Computed values

tetragonal Ga$_5$Cu$_3$Ba (I4mm) / r²SCAN / volume per atom: 17.6 Å³/atom
ReMnGe2 (Pmc21) / r²SCAN / volume per atom: 15.3 Å³/atom